Computed values

Within PBEsol, K5AuI4 in I4/mmm is found to have a lowest optical phonon at the zone centre (negative if imaginary) of 15.06 cm⁻¹.

Within SOGGA, a copper-for-zinc substitution in Zn2SiO5 in Cm (site fraction 1/8) is found to have a net spin moment of the cell of 1 μB and a largest spin moment on one atom of 0.528 μB.

Within r2SCAN, a neutral germanium vacancy in ordered Ge0.2Si0.8 in I41/a (40-atom simulation cell, Si-rich chemical potentials) (remark: doubtful: the cells may differ in a second way, such as a distortion that only some of them made, so their differences needn't come from the stated change) is found to have a formation energy of 4.32 eV.

Within r²SCANh, rock-salt scandium nitride is found to have a theoretical widest gap near the Fermi level of 0.909 eV and a theoretical gap between filled and empty levels of 0.909 eV. In the lab, it shows a band gap of 0.9 eV.

Within HISS, a (10-10)-oriented In2AlAs3 surface in P63mc (7.3-Å-thick slab) is found to have a theoretical smallest direct gap of 1.912 eV.

A niobium-for-silicon substitution (6-fold site) in benitoite-type BaSi4O9 (site fraction 1/8) was studied in PBEsol+SOC, where its net spin moment of the cell equals 0.997 μB, its largest spin moment on one atom equals 0.731 μB and its largest orbital moment on one atom, in size equals 0.576 μB.

Within r2SCAN, Hf5Te8 in C2/m is found to have a theoretical band gap of 0.00 eV.

Within r2SCAN, Ba2SrReO6 in C2/m is found to have a volume of 15.7 Å³ per atom.

HfCuSn in P31m was studied in r2SCAN, where its lattice constant a equals 6.481 Å and its lattice constant c equals 4.567 Å.

Within PBEsol+DMFT, a tin-for-lead substitution in Pb2TiNbO6 in P4/mmm (site fraction 1/8) is found to have a largest lasting moment of a d shell in the paramagnet of 0.157 μB and a largest instantaneous moment of a d shell of 1.453 μB.

CoTeI in Pmmn was studied in LDA, where its volume equals 25.1 Å³ per atom.

Within r2SCAN, Nb2S in P4/nmm is found to have a density of states within about 0.4 eV of the Fermi level of 0.542 states/eV per atom.